DFT results

Q: What does HSE06 hybrid DFT give for a neutral vacancy on the Cl sublattice (site 1 of 2) in SnPbAg2Cl6 in R3 (supercell size: 30 atoms)?
A: The net magnetic moment of the simulation cell (spin only) is 1 μB and the maximum site-projected spin moment is 0.122 μB.

Task: estimate the DFT (PBEsol) result for a neutral Zn interstitial in Zn3CdCsAs3 in Pmm2 (supercell size: 32 atoms) (remark: doubtful).
Answer: net magnetic moment of the simulation cell (spin only) 0.289 μB and maximum site-projected spin moment 0.065 μB

Task: estimate the v2-sregTM result for a substitutional C impurity at the O site (next to 4 La) in lanthanum zirconium oxide pyrochlore (1 of 28 replaced).
Answer: net magnetic moment of the simulation cell (spin only) 2.023 μB and maximum site-projected spin moment 0.713 μB

Task: estimate the DFT (PBEsol) result for a neutral vacancy on the K sublattice in KCsO in C2/m (supercell size: 36 atoms).
Answer: net magnetic moment of the simulation cell (spin only) 1 μB and maximum site-projected spin moment 0.147 μB

Q: What does DFT-LDA give for a neutral vacancy on the Na sublattice (site 1 of 2) in YNa2KI6 in R3 (supercell size: 30 atoms) (remark: doubtful: the moment doesn't fit the electron count, so bands are partly filled on this k-mesh)?
A: The net magnetic moment of the simulation cell (spin only) is 0.873 μB and the maximum site-projected spin moment is 0.131 μB.

Q: What does PBEsol+U give for W substituting for Ni in BaNiO3 in P63mc (1 in 6)?
A: The net magnetic moment of the simulation cell (spin only) is 2.001 μB and the maximum site-projected spin moment is 1.673 μB.

Task: estimate the r2SCAN meta-GGA result for a neutral vacancy on the Cl sublattice (3-fold site) in PbCl2-type europous chloride (supercell size: 24 atoms).
Answer: net magnetic moment of the simulation cell (spin only) 57 μB and maximum site-projected spin moment 6.978 μB

Task: estimate the r²SCAN+D3(BJ)-ATM result for Bi substituting for Cu in Cu2O in Pn-3m (1 in 16) (remark: doubtful: the moment doesn't fit the electron count, so bands are partly filled on this k-mesh).
Answer: net magnetic moment of the simulation cell (spin only) 1.852 μB and maximum site-projected spin moment 0.217 μB

Task: estimate the DFT (PBEsol) result for a neutral vacancy on the B sublattice in GaCoB2O6 in R-3 (supercell size: 40 atoms).
Answer: net magnetic moment of the simulation cell (spin only) 3 μB and maximum site-projected spin moment 0.437 μB

Q: What does r²SCANh give for a substitutional Cr impurity at the Sn site in Sn3PbBa4O12 in Im-3m (1 of 6 replaced)?
A: The net magnetic moment of the simulation cell (spin only) is 2 μB and the maximum site-projected spin moment is 1.958 μB.

Q: What does rev-vdW-DF2 give for Sn substituting for Sb in Al2PSb in I-42d (1 in 16) (remark: doubtful: the moment doesn't fit the electron count, so bands are partly filled on this k-mesh)?
A: The net magnetic moment of the simulation cell (spin only) is 0.562 μB and the maximum site-projected spin moment is 0.140 μB.

Task: estimate the r²SCAN+D3(BJ) result for a substitutional N impurity at the O site (site 1 of 3) in TaAlCa2O6 in P21/c (1 of 24 replaced).
Answer: net magnetic moment of the simulation cell (spin only) 1 μB and maximum site-projected spin moment 0.631 μB

Q: What does DFT-LDA give for a substitutional Ge impurity at the Al site in Al2CaB2O7 in R32 (1 of 8 replaced)?
A: The net magnetic moment of the simulation cell (spin only) is 1 μB and the maximum site-projected spin moment is 0.589 μB.

Task: estimate the HSE06+D3(BJ) result for a substitutional Bi impurity at the Pt site (site 2 of 2) in Pt3VTe8 in P-3m1 (1 of 9 replaced).
Answer: net magnetic moment of the simulation cell (spin only) 5.604 μB and maximum site-projected spin moment 2.095 μB

Q: What does r²SCAN+D3(BJ) give for a substitutional P impurity at the S site (site 1 of 6) in TiZrHfS6 in P3m1 (1 of 24 replaced) (remark: doubtful)?
A: The net magnetic moment of the simulation cell (spin only) is 0.349 μB and the maximum site-projected spin moment is 0.093 μB.

Q: What does SOGGA give for a substitutional Fe impurity at the Si site in wurtzite-stannite CdCu2SiS4 (1 of 4 replaced)?
A: The net magnetic moment of the simulation cell (spin only) is 4.001 μB and the maximum site-projected spin moment is 3.178 μB.

Q: What does r2SCAN meta-GGA give for a neutral vacancy on the N sublattice in Ca3GeN3 in R-3 (supercell size: 28 atoms)?
A: The net magnetic moment of the simulation cell (spin only) is 1 μB and the maximum site-projected spin moment is 0.031 μB.

Q: What does r²SCAN+D3(BJ)-ATM give for neutral Be on the As site in BeGePAs in I212121 (supercell size: 64 atoms)?
A: The net magnetic moment of the simulation cell (spin only) is 1 μB and the maximum site-projected spin moment is 0.180 μB.

Q: What does DFT (PBEsol) give for Mo substituting for Sn in SnS2 in Fd-3m (1 in 16)?
A: The net magnetic moment of the simulation cell (spin only) is 2 μB and the maximum site-projected spin moment is 1.127 μB.

Task: estimate the r2SCAN meta-GGA result for a substitutional W impurity at the Re site in ReBa2LiN4 in P21/m (25% W-doped).
Answer: net magnetic moment of the simulation cell (spin only) 1 μB and maximum site-projected spin moment 0.485 μB

Q: What does DD-r²SCANH give for a neutral vacancy on the Zn sublattice (site 4 of 7) in ordered Cd0.125Zn0.875S0.75Se0.25 in P3m1 (supercell size: 48 atoms) (remark: doubtful: differences from other cells or methods may come from unequal k-meshes, smearings or other settings)?
A: The net magnetic moment of the simulation cell (spin only) is 0.000 μB and the maximum site-projected spin moment is 0.000 μB.

Task: estimate the DFT (PBEsol) result for a substitutional Pb impurity at the vanadium site in fergusonite yttrium vanadate (1 of 4 replaced) (remark: doubtful: it relaxed to a cell whose proportions differ from the given one's by over 8%).
Answer: net magnetic moment of the simulation cell (spin only) 1 μB and maximum site-projected spin moment 0.115 μB

Q: What does optB88-vdW give for a substitutional Br impurity at the O site (site 3 of 3) in NbCsP2O8 in C2/m (1 of 24 replaced)?
A: The net magnetic moment of the simulation cell (spin only) is 1 μB and the maximum site-projected spin moment is 0.668 μB.

Task: estimate the r2SCAN meta-GGA result for a substitutional H impurity at the O site (site 2 of 4) in TiYSi2O7 in C2 (7.14% H-doped).
Answer: net magnetic moment of the simulation cell (spin only) 3 μB and maximum site-projected spin moment 1.236 μB